Simulation summary

Crystal, Space group, System, Functional, Remark, Result
sodium chloride NaCl, Fm3̄m, "stretched along [111], otherwise unconstrained", DFT (r2SCAN), past the first instability in r2SCAN, energy relative to the unstrained structure at 37.5% tensile strain 322.0 meV per atom; energy relative to the unstrained structure at 40% tensile strain 361.1 meV per atom; energy relative to the unstrained structure at 42.5% tensile strain 401.5 meV per atom; energy relative to the unstrained structure at 45% tensile strain 442.9 meV per atom; energy relative to the unstrained structure at 47.5% tensile strain 485.3 meV per atom; energy relative to the unstrained structure at 50% tensile strain 528.4 meV per atom
zirconium nitride ZrN, Fm3̄m, "strained along the (110) plane normal, no lateral cell relaxation", DFT (r2SCAN), -, energy relative to the unstrained structure at 1.2% tensile strain 2.4 meV per atom; energy relative to the unstrained structure at 3% tensile strain 14.5 meV per atom; energy relative to the unstrained structure at 6% tensile strain 54.9 meV per atom; energy relative to the unstrained structure at 9% tensile strain 115.9 meV per atom; energy relative to the unstrained structure at 12% tensile strain 193.2 meV per atom; energy relative to the unstrained structure at 15% tensile strain 282.9 meV per atom
vanadium silicide VSi₂, P6₂22, "C40-type structure, tensile axis [21̄1̄0], uniaxial stress state", DFT (r2SCAN), "run without spin, though a magnetic state lies lower at the highest stress", energy relative to the unstrained structure at 15% tensile strain 220.8 meV per atom; energy relative to the unstrained structure at 17.5% tensile strain 279.0 meV per atom; energy relative to the unstrained structure at 20% tensile strain 337.7 meV per atom; energy relative to the unstrained structure at 22.5% tensile strain 395.2 meV per atom
HfO2, Pca21, "polar orthorhombic structure, axes b < c < a, in shear on (001) along [100], other stresses relaxed", DFT (r2SCAN), -, strain energy at 1.4% shear strain 0.7 meV per atom; strain energy at 3.5% shear strain 4.1 meV per atom; strain energy at 5.2% shear strain 9.0 meV per atom; strain energy at 6.1% shear strain 12.1 meV per atom; strain energy at 7% shear strain 15.4 meV per atom; strain energy at 7.4% shear strain 17.2 meV per atom
CdTe, F-43m, "in shear on (001) along [110], other stresses relaxed", DFT (r2SCAN), -, strain energy at 21% shear strain 92.3 meV per atom; strain energy at 24.5% shear strain 123.2 meV per atom; strain energy at 28% shear strain 157.0 meV per atom; strain energy at 31.5% shear strain 192.9 meV per atom; strain energy at 33.7% shear strain 214.8 meV per atom; strain energy at 35% shear strain 228.8 meV per atom
CuAl₂ intermetallic, I4/mcm, "C16 structure, (110)[001] shear, all other stress components relaxed", DFT (r2SCAN), past the first instability in r2SCAN, strain energy at 24.5% shear strain 84.9 meV per atom
Ru, P6₃/mmc, "ordered alloy with W substituting for 1 of 16 Ru atoms, P6̄m2 Ru₁₅W cell, zero net charge, [0001] tensile loading, transverse and shear stresses relaxed", DFT (r2SCAN), -, energy relative to the unstrained structure at 1% tensile strain 2.4 meV per atom; energy relative to the unstrained structure at 2.5% tensile strain 14.8 meV per atom; energy relative to the unstrained structure at 5% tensile strain 56.5 meV per atom; energy relative to the unstrained structure at 7.5% tensile strain 120.7 meV per atom; energy relative to the unstrained structure at 10% tensile strain 202.8 meV per atom; energy relative to the unstrained structure at 11.2% tensile strain 248.9 meV per atom
tungsten carbide WC, P6̄m2, "WC structure, sheared on the (112̄2) plane in the [1̄1̄23] direction, all other stresses zero", DFT (r2SCAN), -, strain energy at 21% shear strain 499.0 meV per atom; strain energy at 24.5% shear strain 668.9 meV per atom; strain energy at 28% shear strain 852.7 meV per atom; strain energy at 31.5% shear strain 1038.8 meV per atom